DFT results

[DFT-r2SCAN] B2Co5Zr3 (P4/mbm): maximum ρλ over the transport axes = 29.8 ×10⁻¹⁶ Ω m², current spin polarization = 63 %